Li$_3$Ni$_2$VO$_6$ (#12) | PBE+U | largest on-site spin moment 1.730 Bohr magnetons
ordered Hf$_{0.5}$Ti$_{0.5}$GeO$_4$ (#6), +2.4% [010] uniaxial strain | GGA-PBEsol | volume 17 Å³ per atom
WZrSi$_2$ (#26) | r²SCAN | average DOS within approximately ±0.2 eV of the Fermi level 0.536 states/eV per atom
GaHO$_2$, 2D form | HSEsol | valence band maximum below the vacuum level 6.8 eV
CoNi$_3$Cu$_8$ (#221) | r²SCAN | net spin moment 0.2 Bohr magnetons per atom
NaCl-type ScS | LDA (remark: without LO-TO splitting) | ω$_{max}$(Γ) 336 cm-1
LiBeAs (P4/nmm), +2.25% biaxial strain in the (110) plane, other dimensions held | SevenNet-0 (machine-learned potential) | strain energy E$_s$ 3.606 meV atom⁻¹ | average in-plane normal stress (+ tensile, − compressive) 1.690 GPa
Ga2NP (P3m1), +3% biaxial strain in the (0001) plane, other dimensions held | GGA-PBEsol | strain energy E$_s$ 20.36 meV atom⁻¹ | average in-plane normal stress (+ tensile, − compressive) 6.697 GPa